r²SCAN's bands with HSE06's correction to the gap (with spin-orbit coupling) gives RbCuMgSe2 (space group No. 119) (temperature: 300, carriers: holes, doping: 19) a calculated band gap with spin-orbit coupling of 2.42 eV.
r²SCAN+rVV10 predicts that Li2PtTe (space group F-43m) has a density of 8.64 g/cm³, a cohesive energy of 3.63 eV/atom and a states at Fermi level of 0.098 per eV per atom.
r²SCAN+rVV10 predicts that Cs2LiCrCl6 (space group No. 225) has a density of 3.56 g/cm³, an energy above competing phases of 30 meV/atom and a cohesive energy of 3.54 eV/atom.
r2SCAN gives LaZnSn (space group No. 186) a formation energy of -0.72 eV per atom.
rev-vdW-DF2 predicts that CdSb2Br2 (space group No. 166) (non-spin-polarized) has a formation energy of -0.47 eV per atom.
r²SCAN+rVV10 gives YSbTe4 (space group No. 129) a density of 6.69 g/cm³, an energy above competing phases of 54 meV/atom, a cohesive energy of 3.57 eV/atom and a states at Fermi level of 0.27 per eV per atom.
HSE06 gives MgPo (space group No. 216) a calculated least direct gap of 1.88 eV.
evGW0 from PBE predicts that Na3Br3(ClO2)2 (space group No. 12) has a least direct gap by evGW0 of 4.63 eV.